First-principles data

formula, symmetry, system, theory, remark, result
(01-12)-oriented Li3DyAs2 surface, "P-3m1, No. 164", -, r²SCAN, -, surface energy γ 0.78 J/m2
CsScS2, "C2/c, No. 15", -, r²SCAN, -, computed band-gap energy 3.14 eV
(010)-oriented ordered PbZr0.2Ti0.8O3 surface, "Cmm2, No. 35", -, r²SCAN, -, surface energy γ 1.07 J/m2
CuPd7O12, "P2/m, No. 10", -, r²SCAN, -, magnetic moment per atom 0.03 μB/atom
ordered Ba1.5Ca0.5Be2CN4, "P4/nbm, No. 125", -, r²SCAN, -, mass per unit volume 4.24 g/cm³; E_compound − E_competing phases 28 meV atom⁻¹; cohesive energy (E_coh) 5.34 eV atom⁻¹
KCaSCl, "Pnma, No. 62", -, r²SCAN, -, mass per unit volume 2.12 g/cm³; cohesive energy (E_coh) 3.99 eV atom⁻¹
CuZn2InTe2Se2, C2, (001) surface, r2SCAN+rVV10, -, surface energy γ 0.56 J/m2
CsCdHfPSe2, "Cmcm, No. 63", -, DD-r2SCANH with spin-orbit coupling, -, computed band-gap energy 1.09 eV
YPd4AgHg, Cmmm, -, r²SCAN, -, magnetic moment per atom 0.00 μB/atom
Cd2Sb2Se3S2, "P63mc, No. 186", -, r2SCAN+rVV10, -, ΔH_f -0.42 eV atom⁻¹
Ba6Ag5Te9, "Cm, No. 8", -, r²SCAN, -, mass per unit volume 5.71 g/cm³; E_compound − E_competing phases 60 meV atom⁻¹; cohesive energy (E_coh) 3.61 eV atom⁻¹; N(E_F) 0.37 per eV per atom
Ge2ClF3, "P212121, No. 19", -, r2SCAN+rVV10, -, mean atomic volume 18.4 Å^3/atom
ordered Ge0.125Si0.875, "P63mc, No. 186", -, r²SCAN, -, ΔH_f 0.02 eV atom⁻¹
Ni5Ga2C, Cmm2, -, r²SCAN, the magnetic order is undecided, magnetic moment per atom 0.01 μB/atom
(021)-oriented Rb3VSe4 surface, "Pnma, No. 62", -, r2SCAN+rVV10, -, surface energy γ 0.33 J/m2
(10-11)-oriented Tb3Au3GeSb3 surface, "R3c, No. 161", -, r²SCAN, -, surface energy γ 1.02 J/m2
RbHf2Zr2TiN6, "P-3m1, No. 164", -, r²SCAN, -, fraction of the Wulff shape covered by the predominant {hkl} family 67 %; elongation of the equilibrium morphology 1; particle sphericity from the Wulff construction 0.62; ΔE_f (5 nm particle) -1.599 eV atom⁻¹
Be4TeO7, "P63mc, No. 186", -, HSE06, -, computed lowest direct bandgap 4.65 eV; computed band gap with SOC 4.66 eV
Ge2Nb2O7, P21, -, r²SCAN, -, mean atomic volume 13.7 Å^3/atom
Li3In3GeTe4Se4, "P-4, No. 81", -, r2SCAN+rVV10, -, mass per unit volume 4.71 g/cm³; E_compound − E_competing phases 36 meV atom⁻¹; cohesive energy (E_coh) 3.24 eV atom⁻¹
(001)-oriented NiMnO3 surface, "C2/m, No. 12", -, the study of adsorption in HSE06+D4 (starting from r2SCAN's structures), -, OH adsorption energy (HSE06+D4) 0.64 eV
Cu3GeTa3O11, "R-3c, No. 167", -, r2SCAN+U, -, magnetic moment per atom 0.00 μB/atom
Eu6ClF13, P3, -, r²SCAN, -, ΔH_f -4.10 eV atom⁻¹
Y2Zr2O7 pyrochlore, -, -, r2SCAN+rVV10, -, computed band-gap energy 3.34 eV
TlInP2, I-42d, -, r2SCAN+rVV10, -, bulk modulus B_0 64 GPa
Zr11C8, C2/m, -, r²SCAN, -, mass per unit volume 5.87 g/cm³; E_compound − E_competing phases 120 meV atom⁻¹; cohesive energy (E_coh) 7.30 eV atom⁻¹; N(E_F) 0.23 per eV per atom
Mg3FeO4, "I4/mmm, No. 139", -, r2SCAN+U, -, magnetic moment per atom 0.00 μB/atom
Bi2Sb4O13, "C2/c, No. 15", -, r²SCAN, -, mass per unit volume 7.73 g/cm³; E_compound − E_competing phases 40 meV atom⁻¹; cohesive energy (E_coh) 4.16 eV atom⁻¹
(331)-oriented L21 ScCu2Al surface, -, -, r²SCAN, -, work function φ 3.61 eV
SrGa2SiO6, "P21/c, No. 14", -, r²SCAN, -, mass per unit volume 4.97 g/cm³; E_compound − E_competing phases 33 meV atom⁻¹; cohesive energy (E_coh) 5.57 eV atom⁻¹
(01-12)-oriented CaBiAlTiO6 surface, "R3, No. 146", -, r²SCAN, -, surface energy γ 1.08 J/m2
ScFe6Sn6, "P6/mmm, No. 191", -, r²SCAN, -, mean atomic volume 17.1 Å^3/atom